{"formula": "Sc7LuLa8SbAsSe12S8Br2", "sg": "P1, no. 1", "xc": "DFT (r2SCAN)", "formation energy [eV per atom]": -2.16}
{"formula": "In2NaKS4", "sg": "R-3m, no. 166", "xc": "DFT (r2SCAN)", "energy above the lowest-energy combination of other phases [meV per atom]": 18}
{"formula": "Sn13Pd20", "sg": "C2, no. 5", "xc": "DFT (r2SCAN)", "calculated VBM–CBM gap [eV]": 0.00}
{"formula": "Li2BiSbO6", "sg": "P2221", "case": "(100) surface", "xc": "DFT (r2SCAN)", "ionization potential [eV]": 5.94}
{"formula": "Co3Ir4Al", "sg": "P4/mmm", "case": "(112) surface", "xc": "RPBE", "DFT (RPBE) adsorption energy for H* [eV]": -0.43, "RPBE adsorption energy of OH [eV]": 0.16, "difference in adsorption energy (H minus OH) calculated with the RPBE functional [eV]": -0.59}
{"formula": "ScTe2", "sg": "P-3m1, no. 164", "xc": "r²SCAN+rVV10", "net magnetic moment μ [μ_B/atom]": 0.00}
{"formula": "SrNaSbO4", "sg": "P21/c, no. 14", "xc": "DFT (r2SCAN)", "bulk modulus B_0 [GPa]": 82}
{"formula": "ZrHfMg2N4", "sg": "R-3m, no. 166", "xc": "DFT (r2SCAN)", "bulk modulus B_0 [GPa]": 193}